DFT results

At the r2SCAN with semicore states level, a Ga atom (bonded to 5 O at 1.85 to 2.12 Å) in amorphous form of Ga2O3 (no defects, quench #1) (remark: such values missed their lab check; a learned potential made the glass) shows a NQCC C_Q for Ga-71 of -24.0 MHz. According to LAK on r2SCAN geometries, a Ga atom (bonded to 4 O; 3.39 Å from the defect) at an O vacancy (charge +2; the missing O was bonded to 2 In and 1 Ga; nearest metals In at 2.3 Å, In at 2.5 Å, Ga at 3.0 Å, In at 3.2 Å and Ga at 3.4 Å) in amorphous form of InGaZnO4 (remark: such values missed their lab check; a learned potential made the glass) has a NQCC C_Q for Ga-71 of -17.3 MHz. At the HSE06 on r2SCAN geometries level, a Ga atom (bonded to 4 O; 2.75 Å from the defect) at an O vacancy holding one H (charge -1; as H on metal; the missing O was bonded to 3 In and 1 Ga; nearest metals In at 2.0 Å, Ga at 2.1 Å, In at 2.2 Å, In at 2.4 Å and Ga at 3.2 Å) in amorphous indium-gallium oxide (1:1 In:Ga) (remark: such values missed their lab check; a learned potential made the glass; it may ionize in a larger cell; metals trap two of the electrons, and in HSE06 such forms are almost never as stable as charge +1) shows a NQCC C_Q for Ga-71 of 8.5 MHz. At the HSE06 on r2SCAN geometries level, a Ga atom (bonded to 4 O; 3.40 Å from the defect) at an O vacancy (charge +2; the missing O was bonded to 1 In, 1 Ga and 1 Zn; nearest metals Zn at 2.4 Å, In at 2.5 Å, Ga at 2.8 Å, Zn at 3.1 Å and Zn at 3.3 Å) in a-In–Ga–Zn–O with cation ratio In:Ga:Zn = 1:3:2 (remark: such values missed their lab check; a learned potential made the glass; the sign means little, as η is near 1) shows a NQCC C_Q for Ga-71 of 24.1 MHz.